r2SCAN+D4 run on Si2IBr4 (P-1) finished: D_calc = 3.30 g/cm³, ΔE vs. competing phases = 193 meV/atom
DFT-PBE run on enargite (Cu3AsS4) finished: D_calc = 4.38 g/cm³, ΔE vs. competing phases = -11 meV/atom, E_coh per atom = 3.43 eV atom⁻¹, density of states at the Fermi level = 0.07 per eV per atom [experimental value: density = 4.45 g/cm³ (enargite, natural mineral)]
r2SCAN+U run on RuFe3Li2O8 (P4332) finished: D_calc = 4.55 g/cm³, ΔE vs. competing phases = 33 meV/atom
DFT-r2SCAN run on CaNiSi2 (Cmcm) finished: D_calc = 3.86 g/cm³, E_coh per atom = 4.63 eV atom⁻¹, density of states at the Fermi level = 0.39 per eV per atom
DFT-r2SCAN run on LaSiP3 (P21) finished: D_calc = 3.89 g/cm³, ΔE vs. competing phases = -20 meV/atom, E_coh per atom = 4.62 eV atom⁻¹
DFT-PBE run on Ba2OsN4 (C2/m) finished: D_calc = 6.54 g/cm³, ΔE vs. competing phases = -55 meV/atom, E_coh per atom = 5.27 eV atom⁻¹
r2SCAN+U run on NiO2H (C2/c) finished: D_calc = 4.50 g/cm³, ΔE vs. competing phases = 14 meV/atom [experimental value: NiO2H (β): density = 4.6 g/cm³]
r2SCAN+U+rVV10 run on TiNa3Cl6 (P21/c) finished: D_calc = 2.45 g/cm³, ΔE vs. competing phases = 0 meV/atom
DFT-r2SCAN run on Ni3Ba2 (P-3m1) finished: D_calc = 5.38 g/cm³, E_coh per atom = 3.62 eV atom⁻¹, density of states at the Fermi level = 0.74 per eV per atom
r2SCAN+U run on FeLi2SiO4 (P-42m) finished: D_calc = 3.24 g/cm³, ΔE vs. competing phases = 36 meV/atom
DFT-PBE run on Be6Er2O9 (C2) finished: D_calc = 5.47 g/cm³, ΔE vs. competing phases = 189 meV/atom
DFT-r2SCAN run on CrSr2S3 (P4/nmm) finished: D_calc = 3.62 g/cm³, ΔE vs. competing phases = 95 meV/atom, E_coh per atom = 4.50 eV atom⁻¹
r2SCAN+rVV10 run on Bi2O3 (Pnma) finished: D_calc = 9.09 g/cm³, E_coh per atom = 4.00 eV atom⁻¹ [experimental value: Bi2O3 (P21/c): cohesive energy = 1735.6 kJ/mol (298 K, enthalpy of atomisation at 298.15 K); Bi2O3 (bismite, P21/c): density = 9 g/cm³]
DFT-r2SCAN run on Cr2MgSe4 (Fd-3m) finished: D_calc = 4.79 g/cm³, ΔE vs. competing phases = -16 meV/atom, E_coh per atom = 3.72 eV atom⁻¹
DFT-r2SCAN run on Ru3ThSi2 (P6/mmm) finished: D_calc = 10.00 g/cm³, ΔE vs. competing phases = 56 meV/atom, E_coh per atom = 6.47 eV atom⁻¹, density of states at the Fermi level = 0.52 per eV per atom
DFT-r2SCAN run on Cu2S (Pn-3m) finished: D_calc = 4.47 g/cm³, E_coh per atom = 3.70 eV atom⁻¹ [experimental value: Cu2S (chalcocite, P21/c): density = 5.65 g/cm³ (298 K); Cu2S (phase not stated): cohesive energy = 3.55 eV per atom (heats of formation)]
DFT-r2SCAN run on MgLiFrI4 (P4/nbm) finished: D_calc = 3.87 g/cm³, ΔE vs. competing phases = 15 meV/atom
DFT-r2SCAN run on Cr3OsB2 (Cm) finished: D_calc = 9.92 g/cm³, ΔE vs. competing phases = 29 meV/atom, E_coh per atom = 5.41 eV atom⁻¹, density of states at the Fermi level = 0.28 per eV per atom
DFT-r2SCAN run on Ni8MnS8 (Fm-3m) finished: D_calc = 5.04 g/cm³, E_coh per atom = 4.28 eV atom⁻¹, density of states at the Fermi level = 0.73 per eV per atom
DFT-r2SCAN run on Ti2Sc2B5C (P-3m1) finished: D_calc = 4.05 g/cm³, ΔE vs. competing phases = 27 meV/atom, E_coh per atom = 6.53 eV atom⁻¹, density of states at the Fermi level = 0.29 per eV per atom
r2SCAN+U run on VO (P-3m1) finished: D_calc = 5.49 g/cm³ [experimental value: VO (rock salt, Fm-3m): density = 5.55 g/cm³ (298.15 K, highly defective lattice, about 15% below X-ray density, pyknometry)]
r2SCAN+U run on V2LiO4 spinel finished: D_calc = 4.11 g/cm³, ΔE vs. competing phases = 25 meV/atom, density of states at the Fermi level = 0.07 per eV per atom
DFT-r2SCAN run on Ca2LaH7 (P3m1) finished: D_calc = 3.00 g/cm³, ΔE vs. competing phases = 28 meV/atom, E_coh per atom = 3.10 eV atom⁻¹
DFT-PBEsol run on Bi2Ba5O9Br2 (R32) finished: D_calc = 5.81 g/cm³
DFT-r2SCAN run on AuLiCsSCl (Pnma) finished: D_calc = 4.17 g/cm³, ΔE vs. competing phases = 80 meV/atom, E_coh per atom = 3.32 eV atom⁻¹
DFT-r2SCAN run on RuNaF4 (Fdd2) finished: D_calc = 4.30 g/cm³, ΔE vs. competing phases = 71 meV/atom, E_coh per atom = 4.05 eV atom⁻¹
DFT-r2SCAN run on Sn3Rh8Li4 (Pm-3m) finished: D_calc = 9.06 g/cm³, ΔE vs. competing phases = 222 meV/atom, E_coh per atom = 4.25 eV atom⁻¹, density of states at the Fermi level = 0.54 per eV per atom
DFT-r2SCAN run on RuAl2Se4 (Imma), spin polarization neglected finished: D_calc = 5.41 g/cm³, E_coh per atom = 4.11 eV atom⁻¹
r2SCAN+U run on CdNi3Mn6F20 (P2) finished: D_calc = 4.43 g/cm³
r2SCAN+rVV10 run on AuTlF6 (P41212) finished: D_calc = 7.64 g/cm³, ΔE vs. competing phases = -12 meV/atom, E_coh per atom = 3.06 eV atom⁻¹
DFT-r2SCAN run on Mo6PbSe6S2 (P1) finished: D_calc = 6.92 g/cm³, ΔE vs. competing phases = 12 meV/atom, E_coh per atom = 4.51 eV atom⁻¹, density of states at the Fermi level = 0.30 per eV per atom
r2SCAN+U run on Al2MnBeO6 (P21) finished: D_calc = 4.19 g/cm³, ΔE vs. competing phases = 2 meV/atom